First-principles data

LAK on r²SCAN geometries gives a Ga atom (bonded to 4 O; 2.48 Å from the defect) at interstitial H (charge -1; as a hydroxyl; nearest metals Ga at 2.5 Å, Zn at 2.7 Å, In at 2.7 Å, Zn at 3.1 Å and In at 3.2 Å) in amorphous multicomponent oxide with In, Ga and Zn cations in a mole ratio of 4:1:1 (remark: such values missed their lab check; a learned potential made the glass; it may ionize in a larger cell; metals trap two of the electrons, and in HSE06 such forms are almost never as stable as charge +1) a quadrupole coupling C_Q of ⁷¹Ga of 21.7 MHz. RPBE at r²SCAN's lattice predicts that C at an interstitial site (C_i) in α-Al2O3 (q = 0, point group C1) has a bond length C-O (at the defect) of 1.321 Å. rev-vdW-DF2//r²SCAN+rVV10 gives the reaction O-H* + Ru(tmm)(CO)3 → O-Ru(CO)3(tmm·H)* (Ru(tmm)(CO)3 = tricarbonyl(trimethylenemethane)ruthenium) on O-terminated TiN(111) with 1 ML O on the sites of the next N layer and H on 1/3 of the O atoms (simulation cell cross-section 0.93 nm²) (remark: r2SCAN+rVV10 missed its lab check on barriers; a structure isn't fully relaxed; the saddle may be that of another motion) an activation barrier (from the adsorbed state) of 1.53 eV and a transition-state energy (relative to the separated reactants) of 0.93 eV. rev-vdW-DF2 gives atomic O adsorbed on Ru(0001) precovered with 2.9 tmm per nm² (1.02 nm² cell, tmm: trimethylenemethane) a net Bader charge on the adsorbate of -0.88 e, a work function change on adsorption of 0.11 eV and a highest harmonic wavenumber of the adsorbate of 467 cm-1.